{"formula": "amorphous InGaZnO4", "case": "Zn atom (neighbours O at 1.92, 1.96 and 1.97 Å; nearest metal Ga at 2.94 Å; 1.75 Å from the defect) with the most spin in its sphere at an O vacancy (charge +1; the missing O was bonded to 3 In and 1 Zn; nearest metals Zn at 1.8 Å, In at 2.2 Å, In at 2.4 Å, In at 2.5 Å and Zn at 3.0 Å)", "xc": "r²SCAN", "remark": "not checked against measurements; a learned potential made the glass; the isotropic part lacks core polarization; this form is never the stable one in HSE06", "isotropic part of the ⁶⁷Zn hyperfine interaction [MHz]": 310, "⁶⁷Zn HFC tensor principal value of least magnitude [MHz]": 300, "principal ⁶⁷Zn hyperfine coupling constant of intermediate magnitude [MHz]": 300, "largest-magnitude principal value of the ⁶⁷Zn hyperfine tensor [MHz]": 331}
{"formula": "HfO₂(1̄11) (monoclinic, clean surface)", "case": "ordered monolayer of the phosphonic acid C12H27O3P (R-PO(OH)2 → RPO3H* + H*, R = dodecyl, H* on a surface anion), 4.58 × 10¹⁴ molecules/cm², 2 per cell", "xc": "BEEF-vdW on rev-vdW-DF2 geometries", "remark": "this kind of calculation missed its lab check; such changes were mostly too negative; a proton has passed between the heads, so the equation gives their average form", "vacuum level shift ΔE_vac on coating, excluding band bending [eV]": -1.20}
{"formula": "Si", "case": "Ge–vacancy pair, charge -1, spin 3/2, about C3v symmetry, nucleus: Si with 3 Si at 2.35 to 2.37 Å and 1 Ge at 2.44 Å, 4.37 Å from the atom with the most spin, mean of 3 alike", "xc": "PBEsol on HSE06 geometries", "remark": "the ground state is unsure", "Voronoi spin population of the atom [electrons]": 0.066}
{"formula": "reaction cyclo[C(CH3)(O)CHCHCHCH]* → (MeCp)* + O* on Ru(0001)", "xc": "rev-vdW-DF2", "C-O separation at the saddle point for the dissociating bond [Å]": 1.79, "ν‡ (magnitude of the imaginary frequency, fixed slab) [cm^-1]": 385, "net atomic Bader charges summed over the adsorbate in the transition state [e]": -0.94, "zero-point energy contribution to the forward activation barrier [eV]": -0.05}
{"formula": "B diffusion along the Σ3(112)[11̄0] symmetric tilt GB in bcc Mo", "xc": "r²SCAN", "remark": "this method missed its lab check", "E_segr vs the solute in its ground-state site in bulk Mo (<0 = bound) [eV]": -1.32}
{"formula": "α-cristobalite SiO2(101) with 4.9 single silanols per nm²", "case": "Sn atom (in a molecule with no bond to the surface; bonded to 4 N) of intact adsorbed Sn(NMe2)4, coverage 0.61 per nm²", "xc": "r2SCAN+rVV10", "shortest Sn–N bond length [Å]": 2.03, "Sn-N bond length (max) [Å]": 2.07, "height z (z = 0 at the top heavy atom of the adsorbate-free surface) [Å]": 2.6}
{"formula": "Cu(111) (clean surface)", "case": "F atom (bonded to Ta; F-Ta 1.84 Å) of intact adsorbed TaF5, coverage = 1.14/nm2", "xc": "r2SCAN on r2SCAN+rVV10 geometries", "F Bader charge (ground state) [e]": -0.59}
{"formula": "Si–H bond cleavage by H2O in the SiH₂(GeH₃)–H cluster model of SiGe in aqueous solution", "case": "+3 explicit H2O, pure H2O, direct, no adduct", "xc": "ωB97M-V/SMD//B3LYP-D4", "remark": "this method missed its lab check", "in vacuo electronic energy contribution to the free energy of activation at 25 °C [kJ mol⁻¹]": 127.6, "continuum solvation contribution to ΔG‡ at 25 °C [kJ mol⁻¹]": -37.0, "ΔZPE‡ at 25 °C [kJ mol⁻¹]": -3.5, "finite-temperature enthalpy correction to the Gibbs free energy barrier (without ZPVE) at 25 °C [kJ mol⁻¹]": -4.0, "entropy correction (-TΔS) to the Gibbs activation energy at 25 °C [kJ mol⁻¹]": 47.4}